{"compound": "Zn2InSb5", "space_group": "Cm", "system": "face: (2 0 -1)", "method": "RPBE", "remark": "on (20−1)", "zero-charge potential calculated with the RPBE functional [V]": -0.85, "electrochemical double layer capacitance per unit area at the RPBE level [μF/cm²]": 15.2}